DFT results

Q: What does r2SCAN+rVV10 shifted to the HSE06 gap give for C₁₈H₂₆N₆O₁₀ in No. 2?
A: The n(589 nm) at 26° from the b axis is 1.52, the refractive index at 589 nm approximately along c* is 1.77 and the n (λ = 589 nm, E at 31° to a) is 1.82.

Task: estimate the r2SCAN shifted to the HSE06 gap + SOC result for AlIrF6 in R-3.
Answer: index of refraction at 589 nm for light polarized perpendicular to the c-axis 1.60 and RI at 589 nm (along c) 1.61

Task: estimate the r2SCAN+rVV10 shifted to the HSE06 gap result for NpBr3 in P63/m.
Answer: index of refraction at 589 nm for light polarized perpendicular to the c-axis 2.06 and RI at 589 nm (along c) 2.12

Task: estimate the r2SCAN+rVV10 shifted to the HSE06 gap result for Bi2Se3 in P21/m.
Answer: n (λ = 589 nm, E at 25° to a) 4.53, index of refraction at 589 nm for light polarized 23° from the c-axis 5.33 and refractive index nb at 589 nm 5.58

Task: estimate the r2SCAN+rVV10 shifted to the HSE06 gap result for Cs₂CuAuBr₂Cl₄ in No. 139.
Answer: index of refraction at 589 nm for light polarized perpendicular to the c-axis 1.06 and RI at 589 nm (along c) 2.13

Task: estimate the r2SCAN shifted to the HSE06 gap result for La₁₂SnGe₄S₂₈ in No. 1.
Answer: n (λ = 589 nm, E at 8° to a) 2.68, refractive index at 589 nm approximately along c* 2.69 and n(589 nm) at 3° from the b axis 2.70

Q: What does r2SCAN+rVV10 shifted to the HSE06 gap give for Cs₃Ca₂H₇ in No. 65?
A: The refractive index at 589 nm for light polarized along a is 1.81, the refractive index nb at 589 nm is 1.80 and the RI at 589 nm (along c) is 1.81.

Q: What does r2SCAN shifted to the HSE06 gap give for Ge7Si9 in P1?
A: The n(589 nm) at 37° from the b axis is 4.12, the index of refraction at 589 nm for light polarized 37° from the c-axis is 4.13 and the n (λ = 589 nm, E at 48° to a) is 4.14.

Task: estimate the r2SCAN+rVV10 shifted to the HSE06 gap result for CsRb₂SbSe₄ in No. 82.
Answer: index of refraction at 589 nm for light polarized perpendicular to the c-axis 2.10 and RI at 589 nm (along c) 2.07

Q: What does r2SCAN+rVV10 shifted to the HSE06 gap give for CsKPuBr₆ in No. 163?
A: The index of refraction at 589 nm for light polarized perpendicular to the c-axis is 1.81 and the RI at 589 nm (along c) is 1.79.

Q: What does r2SCAN+rVV10 shifted to the HSE06 gap give for C₁₀H₁₃Cl₃S₂Se in No. 2?
A: The n(589 nm) at 31° from the b axis is 1.80, the index of refraction at 589 nm for light polarized 25° from the c-axis is 1.94 and the n (λ = 589 nm, E at 41° to a) is 2.06.

Task: estimate the r2SCAN shifted to the HSE06 gap result for Ba5In2Al2IrO13Cl in P63/mmc.
Answer: index of refraction at 589 nm for light polarized perpendicular to the c-axis 2.09 and RI at 589 nm (along c) 2.13

Q: What does r2SCAN+rVV10 shifted to the HSE06 gap give for Na₂MgPuTe₄ in No. 10?
A: The n (λ = 589 nm, E at 25° to a) is 2.22, the index of refraction at 589 nm for light polarized 44° from the c-axis is 2.77 and the refractive index nb at 589 nm is 3.11.

Task: estimate the r2SCAN+rVV10 shifted to the HSE06 gap result for FrLi2As in Pmmn.
Answer: refractive index at 589 nm for light polarized along a 2.76, refractive index nb at 589 nm 2.86 and RI at 589 nm (along c) 3.13

Q: What does r2SCAN+rVV10 shifted to the HSE06 gap give for C₁₃H₁₂Br₂N₄OZn in No. 2?
A: The n(589 nm) at 33° from the b axis is 1.65, the n (λ = 589 nm, E at 47° to a) is 1.99 and the index of refraction at 589 nm for light polarized 27° from the c-axis is 2.80.

Task: estimate the r2SCAN shifted to the HSE06 gap result for Hf₁₅SiO₃₂ in No. 1.
Answer: n (λ = 589 nm, E at 43° to a) 2.05, index of refraction at 589 nm for light polarized 41° from the c-axis 2.10 and index of refraction at 589 nm for light polarized 49° from the c-axis 2.11